Crystal; Symmetry; System; Theory; Remark; Result
tetragonal Pb₂ZrCaO₆; P4mm; -; SCAN; -; electron effective mass 0.29 mₑ
orthorhombic indium sesquitelluride; Cmc2₁; ε_biax = -0.5% in the (001) plane; HSE06+D3; -; longest Te bond length in the first coordination shell 3.058 Å
orthorhombic Sn₃NiMn₂; Cmmm; -; GGA-PBEsol; -; ΔE_f -0.07 eV per atom
MgZrO3; P4mm; -; MS2; doubtful; hole eff. mass (directional harmonic avg.) 1.610 mₑ
hexagonal Bi₂AuZr₆; P6̄2m; -; rev-vdW-DF2; -; computed band gap E_g 0.00 eV
tetragonal Ni₄Pt₂PdFe; P4̄m2; under 3 GPa pressure; CHGNet 0.3.0 (machine-learned potential); -; volume 12.6 A^3/atom
CoAu2Al2; I4/mmm; on the lattice of CoCu2Al2; v2-sregTM; -; "near-Fermi-level density of states (DOS, window half-width ≈ 0.2 eV) 0.456 states/eV per atom; spin polarization ratio near the Fermi energy -25.17 %; largest local magnetic moment (spin contribution) 1.595 Bohr magnetons"
Ti2W7; P-3m1; on the lattice of Hf2W7; r²SCAN; -; "avg. NN distance r_NN 2.740 Å; avg. NN distance at the Ti site (14 neighbors) 2.976 Å"